RuAl (space group Pm-3m), slip by [001] on (110) | RPBE on r2SCAN geometries (remark: not checked against measurements) | unstable SFE with out-of-plane relaxation only 1058 mJ/m²
CH2C(O)CHCCHCH* + O* -> CH2C(O)CHCCHC* + OH* on Rh (111) | harmonic transition-state theory on r2SCAN+rVV10//rev-vdW-DF2 (remark: the same calculation in rev-vdW-DF2 missed its lab check on barriers; the slab's lower magnetic state isn't used) | log10 of the forward rate constant in site⁻¹ s⁻¹ at 200 °C and unit coverages -2.7 | log10 of the forward rate constant in site⁻¹ s⁻¹ at 300 °C and unit coverages 0.1 | log10 of the forward rate constant in site⁻¹ s⁻¹ at 400 °C and unit coverages 2.1 | log₁₀(k_−1/s⁻¹), reverse step, per site with θ = 1 for each reacting adsorbate, T = 300 °C 2.1
electron-impact production of Cl⁺ from gaseous SrCl with neutral Sr and 2 free electrons in the final state | CCSD(T)//ωB97X-D3(BJ) (remark: not checked against measurements) | thermodynamic energy threshold E_thr at 0 K 17.06 eV
reaction W(CO)2(NO)(g) + e⁻ → W(CO)(NO)⁻(g) + CO⁺(g) + e⁻ | B2GP-PLYP-D3(BJ)//ωB97X-D3(BJ) (remark: not checked against measurements; spin-contaminated) | thermodynamic energy threshold E_thr at 0 K 14.43 eV
a-Al2O3 with a surface OH coverage of 7.2 per nm², dicarbonyl(cyclopentadienyl)(ethyl)ruthenium adsorbed, lateral cell area 1.11 nm², under 10 Pa of gas | transition-state theory on r2SCAN+rVV10 (remark: not checked against measurements; includes a surface proton's move; one patch of a glass that a learned potential made; the slab has a lower form) | log10 of the equilibrium fractional coverage by the intact molecule at 250 °C, ignoring reactions -6.0
a-InGaZnO4 at a low density of 5.24 g/cm³, O atom (bonded to 2 Ga and 1 Zn; 2.81 Å from the defect) at an O vacancy holding one H (charge -1; as H on metal; the missing O was bonded to 2 Ga and 1 Zn; nearest metals Ga at 2.0 Å, Ga at 2.2 Å, In at 2.6 Å, Zn at 2.6 Å and Ga at 3.3 Å) | LAK on r2SCAN geometries (remark: such values missed their lab check; a learned potential made the glass; it may ionize in a larger cell; metals trap two of the electrons, and in HSE06 such forms are almost never as stable as charge +1) | ¹⁷O NMR quadrupolar coupling parameter C_Q 5.20 MHz
the gas-phase dissociation nBu → CH3CH2CH2CH + H, parent molecule: butyl radical | B2GP-PLYP-D3(BJ)//ωB97X-D3(BJ) (remark: not checked against measurements; a ground state's spin is unsure) | bond dissociation energy (BDE) at 0 K 4.53 eV
C49 Ge2Hf, r²SCAN geometry, c < a < b setting | r2SCAN + SOC | Sharvin conductance per unit area through the (001) plane 0.387 ×10¹⁵ S/m² | Sharvin conductance per unit area through the (100) plane 0.357 ×10¹⁵ S/m² | Sharvin conductance per unit area through the (010) plane 0.191 ×10¹⁵ S/m² | Sharvin conductance per unit area through the (110) plane 0.351 ×10¹⁵ S/m² | Sharvin conductance per unit area through the (101) plane 0.361 ×10¹⁵ S/m² | Sharvin conductance per unit area through the (011) plane 0.380 ×10¹⁵ S/m²
nickel zinc antimonide NiZnSb (space group F-43m) | PBEsol (remark: not checked against measurements) | e-ph coupling constant 0.307 | transport electron-phonon coupling constant λtr 0.306 | logarithmic average phonon frequency ω_log 14.1 meV
wz-GaN:Zn,Si with 8.33% Zn and 8.33% Si as percentages of all cation sites, unstressed, disorder represented by a single Ga40Zn4Si4N48 quasirandom cell | LDA (remark: not checked against measurements) | kt² 1.5 %
N-covered CoAl(110) surface with Al/Co termination (atomic N adlayer), lateral cell area: 0.91 nm² | optB88-vdW//rev-vdW-DF2 (remark: not checked against measurements; the surface itself rearranges) | average formation energy per adsorbate at a coverage of 11.0 nm⁻², relative to gas-phase N2 -0.37 eV | average formation energy per adsorbate at a coverage of 13.2 nm⁻², relative to gas-phase N2 -0.24 eV
gas-phase reaction BMe2(tBu) → BHMe2 + Me2C=CH2 | CCSD(T)//PBE0-D3(BJ) (remark: not checked against measurements) | enthalpy change of the reaction at 298 K 108.6 kJ mol⁻¹
wurtzite GaN, Mn_Ga, charge +2, spin 1, about C3v symmetry, nucleus: Ga with 4 N at 1.93 to 2.04 Å, 3.21 Å from the atom with the most spin, mean of 3 alike | DD-PBE0 on HSE06 geometries (remark: the isotropic part lacks core polarization) | gallium-69 contact hyperfine constant 19.1 MHz | Ga-69 dipolar hyperfine constant A_dip (A∥ = A_iso + 2A_dip) 1.90 MHz
initially bare monoclinic HfO2 (-111) surface after exchanging 0.8 O nm⁻² for 2 Br apiece, reaction O(surface) + 2 HBr(g) → 2 Br(surface) + H2O(g), A = 1.31 nm² per surface cell | r2SCAN+rVV10 (remark: not checked against measurements) | cumulative average reaction energy up to this coverage, starting from zero -2.49 eV
star-C4 adsorbed on Ru(0001), star-C4: three bare carbon atoms around a fourth | optB88-vdW//rev-vdW-DF2 (remark: the same calculation in rev-vdW-DF2 missed its lab check) | formation energy with CH4(g) and H2(g) as reference states 6.28 eV
CH3NCH2 adsorbed on Al/Ir-terminated IrAl(110) | RPBE//rev-vdW-DF2 (remark: the same calculation in rev-vdW-DF2 missed its lab check) | adsorption energy, with more negative values meaning stronger binding -0.65 eV | reaction energy to form it from the gases CH4, NH3 and H2 2.67 eV
N vacancy in a stack of orthorhombic Hf0.5Zr0.5O2 between TiN(111) electrodes, electrode side of interface 1, 3.5 Å from the interface, 6 Ti neighbours, 6.3×10¹³ /cm² | PBEsol (remark: one site in one model; not checked against measurements) | formation energy at the metal gate Fermi level, chemical potential from N2 molecules 2.88 eV
gas-phase reaction InH2(OiPr) → InH2(OH) + propene | transition-state theory on CCSD(T)//PBE0-D3(BJ) (remark: not checked against measurements) | common logarithm of the unimolecular rate coefficient in the high-pressure limit (s⁻¹), 200 °C -14.7 | common logarithm of the unimolecular rate coefficient in the high-pressure limit (s⁻¹), 300 °C -9.7 | common logarithm of the unimolecular rate coefficient in the high-pressure limit (s⁻¹), 400 °C -6.2
the gas-phase dissociative electron attachment e⁻ + ReOCl3 → ReCl3 + O⁻ | r2SCAN-D4//ωB97X-D3(BJ) (remark: not checked against measurements) | thermodynamic energy threshold E_thr at 0 K 5.13 eV
a-SiO2 with a surface OH coverage of 4.1 per nm², reaction O-H* + MoCp2H2 → O-MoH2(C5H5)* + CpH (MoCp2H2 = bis(cyclopentadienyl)dihydridomolybdenum), lateral cell area 1.45 nm², under 10 Pa of gas | transition-state theory on HSE06-D3(BJ)//r2SCAN+rVV10 (remark: r2SCAN+rVV10 missed its lab check on sticking probabilities; one patch of a glass that a learned potential made; the adsorbed and transition states count from slightly different forms of the surface; the reference surface relaxed to a lower form; the slab has a lower form; with estimated vibrations) | log k (base 10, k in s⁻¹) for the surface reaction from the adsorbed state at 250 °C 0.1
butanal adsorbed on Si(100)-(2×1), with one Cl on each dimer atom, coverage 0.85 per nm², reacted: its O on 1 Si, 1 of its C on 1 Si, inserted into a surface bond, and in the surface 1 Si-Si bond opened | r2SCAN+rVV10 (remark: not checked against measurements; other products may be lower) | reactive adsorption energy E_ads vs. gas-phase adsorbate (more negative = stronger binding) -1.19 eV
CaPt5 intermetallic (space group P6/mmm) | r2SCAN + SOC (remark: not checked against measurements) | ρλ along the a axis at constant λ 16.5 ×10⁻¹⁶ Ω m² | product of bulk resistivity and electron mean free path for current along c, with constant mean free path 10.7 ×10⁻¹⁶ Ω m² | directionally averaged resistivity–mean free path product, constant-λ approximation 14.0 ×10⁻¹⁶ Ω m²
In on Se's site in free-standing monolayer InSe | dielectric-dependent range-separated hybrid r2SCAN (remark: such values missed their lab check) | trap level Et − Ev (−/0) 2.28 eV | trap depth Ec − Et (−/0) 0.90 eV | ε(0/-1) vs. vacuum -4.66 eV
titanium rhodium silicide TiRhSi (space group Pnma), r2SCAN cell and atomic positions, with c > a > b | r2SCAN + Boltzmann transport with a constant mean free path (remark: not checked against measurements) | Δρ⊥/ρ0 (orbital, averaged over three axes, Bλ = 100 T·nm) 1.3 % | Δρ⊥/ρ0 (orbital, averaged over three axes, Bλ = 1000 T·nm) 35 % | longitudinal orbital MR (three-axis average, field × mean free path = 100 T nm) 0.76 % | longitudinal orbital MR (three-axis average, field × mean free path = 1000 T nm) 17 %
F-substituted monolayer MoS2 with 2.9 S atoms per nm² replaced, A = 1.40 nm² per surface cell | r2SCAN+rVV10 | surface-modification-induced change in vacuum level relative to the electrostatic potential at the slab center 0.12 eV
gaseous Ru(O2CH)3⁻, singlet, anion of: tris(formato)ruthenium | PBE0-D3(BJ)//ωB97X-D3(BJ) | S–T gap E_triplet − E_singlet (without ZPVE) 0.12 eV
elementary step MoO2Cl2* → MoO2Cl* + Cl* on C2H5-covered Mo(110) with 3.6 preadsorbed C2H5 per nm², lateral cell area: 1.12 nm² | rev-vdW-DF2 (remark: this method missed its lab check on clean surfaces' barriers; it may split as it lands; no saddle, and the path may rise further) | barrier along the proposed path, relative to the adsorbed reactant 0.16 eV
1L-GaS on polar 1L-CuInP2S6, cells: √3×√3 on 1×1, rotation: 30°, strained to fit: polar layer, its dipole: away from GaS, its contact side: without Cu | rev-vdW-DF2 with spin-orbit coupling (remark: not checked against measurements) | valence band maximum of GaS relative to that of the polar layer 0.158 eV | valence band edge Ev of GaS referenced to the vacuum level beneath the polar layer -5.941 eV | energy of the GaS conduction band minimum minus that of the polar layer 1.169 eV | lowest conduction-band energy of GaS referred to the vacuum on the polar-layer side of the heterostructure -3.530 eV
decomposition of chemisorbed or physisorbed HCO to surface-bound CH and O on N/Ti-terminated TiN(100) | harmonic transition-state theory on optB88-vdW//rev-vdW-DF2 (remark: the same calculation in rev-vdW-DF2 missed its lab check on barriers) | log10 kf(200 °C) in s⁻¹ 5.3 | log10 kf(300 °C) in s⁻¹ 6.6 | log10 kf(400 °C) in s⁻¹ 7.5 | log₁₀(k_−1/s⁻¹), reverse step, per site with θ = 1 for each reacting adsorbate, T = 300 °C 4.6
Pt(MeCp)Me3 adsorbed on fluorinated β-Ga2O3(010), with 2.9 terminal F and 8.7 bridging F per nm², molecular adsorbate, areal density 0.73 nm⁻² | rev-vdW-DF2//r2SCAN+rVV10 (remark: not checked against measurements; the surface is metastable, as it has a lower form; a bond of the surface opens) | Ead (negative values indicate attraction to the surface) -1.27 eV
molybdenum arsenide Mo5As4 (space group I4/m), r²SCAN geometry | HSE06 + Boltzmann transport with a constant mean free path (remark: not checked against measurements) | Δρ⊥/ρ0 (orbital, averaged over three axes, Bλ = 100 T·nm) 1.2 % | Δρ⊥/ρ0 (orbital, averaged over three axes, Bλ = 1000 T·nm) 28 % | longitudinal orbital MR (three-axis average, field × mean free path = 100 T nm) 0.72 % | longitudinal orbital MR (three-axis average, field × mean free path = 1000 T nm) 21 %
4H-SiC (space group P63mc), Ag on Si's site, on the hexagonal site of Si, net spin 3 μB at charge 0 and 2 μB at charge -1 | DD-r2SCAN (remark: the spin is unsure; such values missed their lab check) | photoluminescence linewidth at 0 K for recombination of a conduction-band electron with the defect in charge state 0 0.34 eV | spectral width of the emission at T = 0 K (h⁺ capture, initial q = -1) 0.33 eV